With DFT (r2SCAN), we obtain for the La4Y2O9(20-1) surface (C2/m) an IE (semilocal DFT) of 5.95 eV and a CBM depth below vacuum (semi-local functional) of 2.05 eV.

With DFT (r2SCAN), we obtain for LaAuN2 (P2/m) a mass per unit volume of 8.79 g/cc, a signed distance to the hull of all other phases (positive above) of 362 meV atom⁻¹, a cohesive energy of 4.66 eV per atom and a DOS(E_F) of 0.12 per eV per atom.